formula & symmetry & case & method & HSE06 formation energy of H_i⁺ at the VBM (H$_{2}$ gas reference) [eV] \\
\hline
orthorhombic BaSi$_{2}$ & - & interstitial H atom (H$_\text{i}$) & the study of a defect in HSE06 (with r²SCAN's lattice and size correction) & 0.40 \\
HgCd$_{2}$F$_{6}$ & P3$_{1}$12, No. 151 & interstitial H atom (H$_\text{i}$) & the study of a defect in HSE06 (with r²SCAN+rVV10's lattice and size correction) & -2.49 \\